## O3 on m-ZrO2(-111) bearing 2.3 singly coordinated OH, 2.3 bridging OH and 2.3 molecular H2O per nm², molecular adsorption, coverage 0.75 nm⁻²
r2SCAN+rVV10 results
shortest interfacial O-Zr bond, adsorbate O to substrate Zr: 2.39 Å
largest Δd(O-O) on adsorption: 0.043 Å